A two-dimensional structure of chromium niobium selenide (CrNbSe₄) was studied in optB86b-vdW, where its magnetization M equals 0.42 μB/atom. ordered Zn₀.₄Cd₀.₆S₀.₈Te₀.₂ in I4̄m2, tetragonal was studied in PET-OMat-S (machine-learned potential), where its average volume per atom equals 25.4 Å^3/atom.